First-principles data

Calculations on a sheet of GaIn2Se2S with SevenNet-l3i5 (machine-learned potential) yield an alloy formation energy referenced to the corresponding In3Se2S and Ga3Se2S sheets of 11.76 meV/atom.